## BaRuO₄F [P1̄]
HSE06 results
maximum absolute local magnetic moment on Ru (atomic-sphere integration): 0.38 μ_B
maximum absolute local magnetic moment on O (atomic-sphere integration): 0.12 μ_B

## Ca₃Ce₂PaN₆ [C2/m]
HSE06 results
maximum absolute local magnetic moment on Ce (atomic-sphere integration): 0.89 μ_B